First-principles data

PBE+D3(BJ) run on Ge₅SiAsP₅ (space group Cm), two-dimensional structure, 3 layers thick (remark: doubtful) finished: electron affinity χ = 4.4 eV
HSE run on Ba₂LaTaO₆ (space group R3̄), Hf on the Ta site, 1 in every 4 substituted finished: calculated maximum gap around the Fermi energy = 4.396 eV, calculated occupied-unoccupied gap = 0.446 eV, total spin moment ms of the cell = 1 μB, maximum local spin moment = 0.163 μB
GGA-PBE run on Tl3TaSe4 (space group I-43m) finished: atomic volume = 33 Å³/atom
r²SCAN run on Bi₄S₃Te₃, two-dimensional structure finished: electron affinity χ = 4.7 eV
AM05 run on Sn₂Si₃Ge₅ (space group Cm) finished: electronic DOS in a window of about ±0.4 eV centered on the Fermi energy = 0.087 states/eV per atom
HSE run on Cs2GeCl6, (111) film, about 11 Å thick, with Li for the outermost Cs finished: electron affinity χ = 5.4 eV
GGA-PBEsol run on (001)-oriented rock salt HfC surface (space group Fm3̄m), t_film = 9.2 Å finished: mean NN distance = 2.253 Å, film thickness measured between the outermost atomic centers = 6.923 Å, shortest interatomic distance d_min = 2.210 Å
GGA-PBEsol run on (010)-oriented HfZrO₄ surface (space group P2₁/m), t_film = 5.4 Å finished: ionization potential (IP) = 5.8 eV